DFT results

* lithium tetrahydroborate in P4_2/n, (110) surface plane: r²SCAN ionization potential 7.94 eV
* Bi3Os3O11 in Pn-3: r²SCAN (remark: the magnetic order is undecided) largest atomic moment 0.47 μB, magnetisation 0.04 T, size of the spin polarisation at Fermi level 27 %, lead of parallel spins over the best other order -9 meV per magnetic atom